With r2SCAN+rVV10, we obtain for the reaction H2 → H* + H* (with one H going to the surface's N) on bare TiN(100) surface (slab cell with a surface area of 1.16 nm²) a H–N separation at the saddle point for the bond that forms of 1.24 Å, a H-H distance at the transition state, for a bond that the reaction breaks of 1.15 Å and a minimum possible magnitude of the transition state's imaginary frequency of 1107 1/cm.
Calculations on a single N-for-O substitution in an amorphous oxide with cation composition In:Ga:Zn = 3:2:1 (O site coordinated by one Ga (1.87 Å), two Zn (2.04, 2.09 Å) and one In (2.10 Å) in the pristine host) with DD-PBE0 (remark: a learned potential made the glass; not checked against measurements, and a related check on crystals missed; one site in one model; includes a lasting rearrangement of the glass) yield an Ec − ε(+1/-1) of 1.49 eV and an ε(+1/-1) − Ev of 1.90 eV.
Calculations on a Zn atom (bonded to 4 O at 1.91 to 2.07 Å) in amorphous In-Ga-Zn oxide (In:Ga:Zn = 2:1:2) (defect-free, quenched sample 1) with HSE06 on r2SCAN geometries (remark: such values missed their lab check; a learned potential made the glass) yield a ⁶⁷Zn quadrupole coupling constant (C_Q) of 21.3 MHz.
With r2SCAN + a Boltzmann size-effect model, we obtain for ReTi (space group Pm-3m) (J ∥ [001] on (110), single crystal, Fuchs-Sondheimer-type diffuse surfaces with p = 0) (remark: not checked against measurements; its bulk resistivity comes from a calculation that missed its lab check) a film resistivity ρ at t = 5 nm, T = 295 K of 12.5 μΩ·cm, a film resistivity ρ at t = 10 nm, T = 295 K of 9.57 μΩ·cm and a film resistivity ρ at t = 20 nm, T = 295 K of 8.01 μΩ·cm.
With PBEsol, we obtain for a CuInP2S6-type monolayer of CuInP2S6 (at +1% biaxial strain, relaxed from a polar start, dipole pointing up) (remark: not checked against measurements) a vacuum-aligned VBM (upper-side vacuum) of -5.882 eV and a vacuum-aligned CBM (top-side vacuum reference) of -4.230 eV.
With r²SCAN, we obtain for an O atom (bonded to 3 In; 2.43 Å from the defect) at interstitial H (charge +1; as a hydroxyl; nearest metals In at 2.6 Å, In at 2.7 Å, In at 2.7 Å, Ga at 2.9 Å and In at 3.0 Å) in amorphous indium gallium zinc oxide with an atomic ratio of In:Ga:Zn = 10:1:1 (remark: such values missed their lab check; a learned potential made the glass) a ¹⁷O quadrupolar coupling constant C_Q of 5.59 MHz and a quadrupolar asymmetry of 0.28.
Calculations on a metal-ferroelectric-metal stack of (111)-oriented Pca2_1 Hf0.5Zr0.5O2 and Al(111) electrodes at zero bias (6-cation-layer film, cation-ordered, fcc Al electrodes strained to the film's lattice, monodomain, sharp interfaces, polarization referenced to the cubic fluorite phase) with PBEsol with a finer k-mesh on r2SCAN+rVV10 geometries (remark: the same calculation in r2SCAN+rVV10 missed its lab check; includes any change in the interface's bonding) yield a ΔΦB for electrons (P away from electrode − P toward electrode) of -0.09 eV.
With r2SCAN on r2SCAN+rVV10 geometries, we obtain for a surface Si atom (bonded to O and 2 C, and to O of the adsorbate; 1.4 Å below the adsorbate-free surface's top heavy atom) beside reacted EtCOOH (turned into C4H9O2 (with CH3 from the slab, on Si)) on trimethylsilylated α-cristobalite SiO2(101) (2.4 OSiMe3/nm², 2.4 OH/nm²) (at a coverage of 0.61/nm²) (remark: one of several forms of this termination; other products may be lower) a Si Bader charge (ground state) of 3.00 e and a q_Bader(Si) with the core hole (hole charge included) of 2.59 e.
Calculations on the gas-phase reaction Mg(NEt2)2 + NH3 → Mg(NH2)(NEt2) + HNEt2 with r2SCAN-D4//PBE0-D3(BJ) (remark: not checked against measurements; the saddle lies below the separated products; the reactants first form a complex; the barrier from the reactants' complex may be much higher) yield an enthalpy of activation, ΔH‡, at T = 298 K for a single step, with separated reactants as the zero of enthalpy of -60.1 kJ mol⁻¹.
With PBEsol + Boltzmann transport with a constant mean free path, we obtain for I3La4Si4 (space group C2/m) (r²SCAN geometry, b < c < a setting) (remark: the same calculation in r2SCAN missed its lab check; without dispersion, so weakly bound layers or chains may lie too far apart; may not be converged; so anisotropic that a polycrystal's value can lie far from the mean) a Hall carrier density at 295 K from the absolute value of the average Hall coefficient of 0.378 ×10²² cm⁻³ and a Hall-effect mobility at 295 K per nm of carrier mean free path of 2.29 cm²/(V s).
With ωB97M-V without VV10//ωB97X-D3(BJ), we obtain for gaseous Ni(PF3) (name: (trifluorophosphine)nickel) a total dipole moment of 3.70 D.
With CCSD(T)//PBE0-D3(BJ), we obtain for the gas-phase reaction Mo(NtBu)2Et2 → Mo(NtBu)2HEt + C2H4 (remark: not checked against measurements) a heat of reaction at 298 K (ΔH, negative if exothermic) of 103.6 kJ mol⁻¹.
With ωB97M-V//ωB97X-D3(BJ), we obtain for the gas-phase dissociation TiCl(OMe)3⁻ → TiCl(OMe)2⁻ + OCH3 (remark: not checked against measurements; a ground state's spin is unsure) an energy change on dissociation at 0 K of 4.30 eV.
With HSE06 on r2SCAN geometries, we obtain for a Ga atom (bonded to 5 O at 1.90 to 2.02 Å) in amorphous indium gallium zinc oxide with an atomic ratio of In:Ga:Zn = 2:1:1 (pristine, quenched model 4) (remark: such values missed their lab check; a learned potential made the glass) a ⁷¹Ga quadrupolar coupling constant C_Q of 11.7 MHz.
Calculations on the water-solvated [Ti(C4H4O6)(OH)2(H2O)2] complex (distorted octahedral, singlet, ligand bound by 1 alcohol O and 1 carboxyl O, protonated at alcohol O and carboxyl O; ligand, in any protonation state: L-tartrate) with ωB97M-V/SMD//B3LYP-D4 with no outer waters yield an intrinsic atomic orbital (IAO) charge of the Ti atom of 1.49 e, an intrinsic atomic orbital charge on the L-tartrate ligand of -1.04 e, an average IAO charge per hydroxide ligand of -0.36 e, a mean q_IAO per H₂O ligand of 0.14 e and a partial charge on the most positive H atom from intrinsic atomic orbital analysis of 0.445 e.
With r2SCAN+rVV10, we obtain for the removal of one surface atom as GeH(g) on initially bare Si0.5Ge0.5(100), with buckled dimers (p(2×2)), after adsorbing 0.8 HCl per nm² (A = 1.23 nm² per surface cell) (remark: not checked against measurements; an upper bound; one random arrangement of the alloy) a minimum removal energy over the sites sampled, any ligands coming from the surface of 5.84 eV.
With LC-ωPBE-D3(BJ)/SMD//B3LYP-D4, we obtain for Si–N bond cleavage in Si(CH3)3-NHSiH3 (a cluster model of SiCN) by HF2⁻ in aqueous solution (3 additional explicit water molecules, 1 M etchant, associative mechanism) (remark: this method missed its lab check; the change with temperature is unreliable; ωB97M-V's Si-N barriers are far below those from measured etch rates) a log10 of the pseudo-first-order Eyring rate constant per bond in s⁻¹ at 80 °C and 1 mol/L etchant of -0.3.
With ωB97M-V//ωB97X-D3(BJ), we obtain for the gas-phase dissociation SiF2(NH3)⁻ (in loosely held pieces) → SiF(NH3)⁻ (as loosely held pieces) + F (remark: not checked against measurements; the ion is at best metastable; a dipole-bound anion wouldn't show in this basis) an energy change on dissociation at 0 K of 6.15 eV.
Calculations on the reaction SiH2Cl* → SiH2* + Cl* (further dissociation; following SiH2Cl2 → SiH2Cl* + Cl*; the grafted Si is bonded to three Rh of the surface) on bare Rh(111) surface (lateral cell area of 0.99 nm²) with r2SCAN+rVV10 (remark: r2SCAN+rVV10's magnetism here may be an artefact) yield a Bader atomic charge Q(Rh) of the reacting atom in the transition-state structure of -0.35 e, a Bader atomic charge Q(Si) of the reacting atom in the transition-state structure of 1.74 e and a Bader atomic charge Q(Cl) of the reacting atom in the transition-state structure of -0.49 e.
With r2SCAN+rVV10, we obtain for Ce-substituted Pca2₁ Hf0.5Zr0.5O2, 6.25% of cation sites ((001) film, biaxial strain ε = -1%, one quasi-random cation arrangement in a Hf15Zr15Ce2O64 cell) (remark: not checked against measurements) a direction-averaged clamped-strain static permittivity of 23.2, a static dielectric constant normal to the film at fixed strain of 25.0, a ⟨ε∞⟩ of 5.04, a κ along the long axis a (static, fixed strain) of 20.3, a static dielectric constant along b at fixed strain of 24.4 and an εc at fixed strain (static, polar axis) of 25.0.
With a mean-field microkinetic model on rev-vdW-DF2 (worse than guessing on published processes), we obtain for thermal ALD of WSi2 on Si-terminated tetragonal WSi2(112) from WCl5, then SiH2Cl2 (doses: 10 Pa for 2 s then 100 Pa for 10 s, with 5 s purges) (remark: this model missed its lab check; some by-products' volatility is assumed; whether it grows is reversed if a metal atom can join or leave the film with one halogen; saturation is unsure, as dense layers rebuild the surface; rests on which adsorbates are assumed to crowd each other; the precursor may go on decomposing, so the real window may end far lower; the film may be impure; by-products leave only because the model's crowding weakens their binding; a dose's limit may be the assumed depth at some temperatures) a T_max of the ALD window (temperature scan from 50 to 400 °C) of 400 °C.
With RPBE//rev-vdW-DF2, we obtain for the reaction Mo(C6H6)* + O* → Mo(cyclo[CCHCHCHCHCH])* + OH* on Mo(321) (remark: this method puts whole depositions too far uphill) a reaction energy at infinite separation of the adsorbed species of 0.29 eV.
Calculations on a polar o-phase (Pca21) ZrO2 (001) film with 2 layers of metal ions and vacuum on both sides (polar axis [001], clean surfaces, cell relaxed in plane, unrelaxed areas, surfaces named by the polarization before relaxation) with one-shot HSE06 on r2SCAN+rVV10 orbitals and geometries (remark: not checked against measurements) yield a parent bulk phase energy with the monoclinic (P21/c) bulk set to zero of 62.4 meV per cation.
With r2SCAN+rVV10, we obtain for a supported Ni_6 cluster on bare NiAl(110) (lowest-energy structure found, unreacted with the surface) (remark: this method missed its lab check) an energy released per atom when isolated adatoms aggregate into the cluster (positive if exothermic) of 0.43 eV, an energy per atom relative to the bulk metal of 0.77 eV, a cluster binding energy per atom with respect to atoms in vacuum (> 0 if bound) of 4.08 eV and a splitting energy into 3-atom + 3-atom adsorbed clusters of 1.08 eV.